Calculated properties

At the harmonic transition-state theory on optB88-vdW//rev-vdW-DF2 level, the reaction SiH2Cl2* → SiH2Cl* + Cl* on Co/Si-terminated CoSi(100) precovered with 1.3 iPr-amd per nm² (1.56 nm² cell, iPr-amd: N,N'-diisopropylacetamidinate) (remark: the same calculation in rev-vdW-DF2 missed its lab check on clean surfaces' barriers; the barrier may be too high, as the path starts above the reactants' lowest state) shows a log10 of the backward rate constant in s⁻¹ (300 °C, per site at unit coverages) of 4.6 and a log10 of the reaction probability per collision from the gas (300 °C, if the layer doesn't block it) of 0.0.

At the HSE06+rVV10 on r2SCAN+rVV10 geometries level, single Cs atom on Se-deficient freestanding monolayer 1T-HfSe2, with a closest pair of Se atoms removed from the top and bottom surfaces (remark: not checked against measurements; the empty opening is metastable) shows a barrier to pass through the sheet from where it lands of 3.00 eV.